According to GGA-PBEsol, tetragonal SrPbTi₂O₆ (P4/mmm) has a frequency of the lowest Γ-point optical mode (negative values denote imaginary frequencies) of -124.7 1/cm.

At the PET-OMat-S+D3(BJ) (machine-learned potential) level, rhombohedral dibismuth tritelluride (Bi₂Te₃) (R-3m) shows a frequency of the lowest Γ-point optical mode (negative values denote imaginary frequencies) of 37.91 1/cm.

According to SevenNet-0 (machine-learned potential), Sr2ScBiO6 (P4/mmm) has a frequency of the lowest Γ-point optical mode (negative values denote imaginary frequencies) of -88.99 1/cm.

At the r²SCAN level, monoclinic AlInN₂ (Cm) (ε_biax = +0.75% in the (001) plane) shows a frequency of the lowest Γ-point optical mode (negative values denote imaginary frequencies) of 98.07 1/cm, an average electronic part of the relative permittivity of 5.589 and a direction-averaged n(0) of 2.364.